Simulation summary

NH2/NH-terminated β-Si3N4(0001) (6.0 NH2 nm⁻², 6.0 NH nm⁻²), band of the rock of NH2 bonded to Si (mixed with the antisymmetric Si-N stretch of NH bonded to two Si; 2 modes per cell) at the reacting site before the step N-H* + SiH3(NiPr2) → N-SiH3* + HNiPr2, 1.5 nm² surface cell by r²SCAN+rVV10 (remark: such values missed their lab check in r2SCAN+rVV10; less sure, as it couples to atoms that were held) → harmonic frequency ω of the band's lowest-frequency mode 883 cm⁻¹, harmonic wavenumber of the highest mode in the band 890 cm⁻¹
OH-terminated α-cristobalite SiO2(101) with 4.9 single Si-OH groups per nm², band of the Hf-O stretch of OH bonded to Hf (mixed with the bend of OH bonded to Hf; the 3rd highest in wavenumber of 3 such; 2 modes per cell) at the reacting site before the step Hf-O-H* + ZnEt2 → Hf-O-ZnEt* + C2H6 (earlier: HfCl4 binds at O-H and loses Cl as HCl, then H2O replaces the grafted group's Cl with OH, releasing HCl (three times)), 1.6 nm² surface cell by r²SCAN+rVV10 (remark: such values missed their lab check in r2SCAN+rVV10) → harmonic frequency ω of the band's lowest-frequency mode 536 cm⁻¹, harmonic wavenumber of the highest mode in the band 552 cm⁻¹, harmonic infrared absorption frequency for surface-normal polarisation 538 cm⁻¹, ω_harm (E ∥ surface) 546 cm⁻¹